Simulation summary

crystal & symmetry & system & method & onset of the high-absorption region (α ≥ 10/μm) [eV] & reflectance R at λ = 589 nm [%] & refractive index at 589 nm & extinction coefficient k at 589 nm & refractive index at 193 nm & extinction coefficient k at 193 nm & measured \\
\hline
AlCsSe₂ & #71 & at 8 GPa & TPSSh & 4.398 & 16.05 & 2.337 & 0.000 & 2.908 & 1.389 & - \\
BeO (beryllium oxide) & #136 & +3% biaxial strain in the (100) plane & DD-RSH-CAM & 11.45 & 4.902 & 1.569 & 0.000 & 1.633 & 0.000 & unstrained BeO (P63mc): refractive index = 1.724 (at 589 nm) \\
SrSbAsO6 & P312 & +1.5% shear strain between [1-100] and [0001] & r2SCAN meta-GGA & 4.904 & 9.092 & 1.863 & 0.000 & 1.859 & 0.538 & - \\
Sn₂VO₆ & #136 & on the lattice of MoSn2O6 & HSE06 hybrid DFT & 4.543 & 13.39 & 2.154 & 0.000 & 2.115 & 0.767 & - \\
LaSeO & Cmce & on the lattice of LaSO & evGW0@PBEsol & 3.708 & 18.73 & 2.526 & 0.000 & 2.219 & 1.081 & - \\
CrMg₃O₆ & #146 & - & DD-r2SCANH & 1.856 & 37.62 & 3.337 & 1.609 & 1.368 & 1.726 & - \\
ZnO & F-43m & +1.12% shear strain between [110] and [001] & DD-RSH-CAM & 3.315 & 11.85 & 2.050 & 0.000 & 1.879 & 0.425 & unstrained ZnO (P63mc): refractive index = 2.01 (average index) \\
ScBiCu₂Se₄ & #121 & - & r2SCAN meta-GGA & 1.389 & 36.35 & 3.597 & 1.214 & 1.516 & 1.564 & - \\
CsICl₆ & #148 & -3% biaxial strain in the (0001) plane & DD-RSH-CAM & 4.436 & 12.79 & 2.113 & 0.000 & 2.862 & 0.921 & - \\
RuO₄ (ruthenium tetroxide) & #15 & - & r2SCAN+D3(BJ) & 2.803 & 23.22 & 2.860 & 0.000 & 1.759 & 1.469 & - \\
Zn₂SeS & #26 & - & DSH & 4.582 & 16.88 & 2.394 & 0.000 & 3.115 & 1.690 & - \\
CaBiO3 & R-3 & - & DFT (PBEsol) & 1.216 & 12.08 & 1.979 & 0.359 & 1.738 & 1.503 & - \\